Calculated properties

When SbOHF₂ (Cc) is calculated with r2SCAN, the net spin moment is 0.00 μB per atom. When BaNiF6 (R-3) is calculated with r2SCAN, the net spin moment is 0.00 μB per atom. When Na2LiTl2 (I4/mmm) is calculated with PBE, the net spin moment is 0.00 μB per atom. We ran r²SCAN+rVV10 on ZrNBr (P4/nmm) and found that its net spin moment is 0.00 μB per atom. We ran r²SCAN+rVV10 on NaBF₄ (I4₁/amd) and found that its net spin moment is 0.00 μB per atom. We ran PBEsol on La₂KCsO₄ (C2/m) and found that its net spin moment is 0.00 μB per atom. When K₄H₄O (Fmm2) is calculated with rev-vdW-DF2, the net spin moment is 0.00 μB per atom. We ran r²SCAN+rVV10 on PdKCsSe₂ (Pmmn) and found that its net spin moment is 0.00 μB per atom. We ran r2SCAN on ThCr2Si2-type Co₂SrSi₂ and found that its net spin moment is 0.00 μB per atom. When Rb2CaNiH6 (Fm-3m) is calculated with r2SCAN, the net spin moment is 0.00 μB per atom. When Bi₂PbO₄ (Cmc2₁) is calculated with PBE, the net spin moment is 0.00 μB per atom. When Ta₃Pb₂TlO₁₀ (P4/mmm) is calculated with r2SCAN, the net spin moment is 0.00 μB per atom. We ran r2SCAN on Ti6VC (R3m) and found that its net spin moment is 0.00 μB per atom. When CoNiOF₃ (Cm) is calculated with r²SCAN+U, the net spin moment is 0.00 μB per atom. We ran PBEsol on CuSr (Cmcm) and found that its net spin moment is 0.00 μB per atom. We ran r²SCAN+D4 on ordered Hf₀.₅Ti₀.₅Cl₂ (Pmn2₁) and found that its net spin moment is 0.00 μB per atom.